- δ-MoN (P63mc), -2% biaxial strain in the (0001) plane: BLYP theoretical bandgap energy 0.00 eV [expt.: unstrained MoN (hexagonal, ordered, P63mc): band gap = 0 eV (a metal, no gap)]
- trigonal GeSSe (P3m1, #156): DFT-LDA (remark: without LO-TO splitting) highest phonon wavenumber at q = 0 (without LO–TO splitting) 354 1/cm